Crystal & System & Functional & Remark & Result \\
\hline
amorphous gallium-zinc oxide (1:1 Ga:Zn) & O atom (bonded to 1 Ga and 2 Zn at 1.80 to 1.91 Å), non-defective cell, melt-quench realization 8 & LAK on r²SCAN geometries & such values missed their lab check; a learned potential made the glass & NQCC C_Q for ¹⁷O 4.59 MHz \\
amorphous gallium-zinc oxide (5:1 Ga:Zn) & O atom (bonded to 2 Ga and 1 Zn; 3.70 Å from the defect) at interstitial H (charge +1; as a hydroxyl; nearest metals Ga at 2.4 Å, Ga at 2.5 Å, Ga at 2.9 Å, Ga at 3.1 Å and Zn at 3.3 Å) & LAK on r²SCAN geometries & such values missed their lab check; a learned potential made the glass & NQCC C_Q for ¹⁷O 4.45 MHz \\
amorphous gallium-zinc oxide (2:1 Ga:Zn) & O atom (bonded to 2 Ga and 1 Zn; 2.74 Å from the defect) at an O vacancy (charge 0; the missing O was bonded to 2 Ga and 1 Zn; nearest metals Ga at 1.4 Å, Ga at 1.7 Å, Zn at 2.3 Å, Ga at 3.1 Å and Ga at 3.1 Å) & r2SCAN meta-GGA & such values missed their lab check; a learned potential made the glass & NQCC C_Q for ¹⁷O 5.90 MHz; electric-field-gradient (EFG) asymmetry η 0.31 \\
amorphous InGaZnO_x (In/Ga/Zn molar ratio 4/1/1) & O atom (bonded to 3 In and 1 Zn; 2.89 Å from the defect) at interstitial H (charge -1; as a hydroxyl; nearest metals In at 2.6 Å, In at 2.7 Å, In at 2.8 Å, Zn at 3.2 Å and In at 3.2 Å) & HSE06 on r²SCAN geometries & such values missed their lab check; a learned potential made the glass; it may ionize in a larger cell; metals trap two of the electrons, and in HSE06 such forms are almost never as stable as charge +1 & NQCC C_Q for ¹⁷O -2.52 MHz \\
amorphous InGaZnO_x (In/Ga/Zn molar ratio 2/3/1) & O atom (bonded to 1 In and 2 Ga; 2.74 Å from the defect) at an O vacancy with one H 2.1 Å away (charge -1; as H on metal; the missing O was bonded to 1 In and 2 Ga; the metals nearest to the vacant site are Ga at 1.6 Å, Ga at 1.6 Å, In at 2.3 Å, Ga at 3.5 Å and Ga at 3.8 Å) & LAK on r²SCAN geometries & such values missed their lab check; a learned potential made the glass; metals trap two of the electrons, and in HSE06 such forms are almost never as stable as charge +1 & NQCC C_Q for ¹⁷O 3.81 MHz \\
amorphous In-Ga oxide (In:Ga = 1:2) & O atom (bonded to 3 Ga at 1.87 to 2.15 Å), defect-free, quenched sample 7 & r²SCAN with semicore states & such values missed their lab check; a learned potential made the glass & NQCC C_Q for ¹⁷O 4.41 MHz \\
amorphous In-Zn oxide (In:Zn = 1:5) & O atom (bonded to 4 Zn; 2.77 Å from the defect) at interstitial H (charge -1; as H on metal; nearest metals Zn at 1.7 Å, In at 1.9 Å, In at 2.8 Å, Zn at 2.8 Å and Zn at 2.9 Å) & r2SCAN meta-GGA & such values missed their lab check; a learned potential made the glass; usually not the lowest form at this charge & NQCC C_Q for ¹⁷O 1.97 MHz; electric-field-gradient (EFG) asymmetry η 0.53 \\
amorphous InGaZnO_x (In/Ga/Zn molar ratio 3/2/1) & O atom (bonded to 3 In and 1 Zn at 2.09 to 2.18 Å), non-defective cell, melt-quench realization 8 & r²SCAN with semicore states & such values missed their lab check; a learned potential made the glass & NQCC C_Q for ¹⁷O 2.39 MHz \\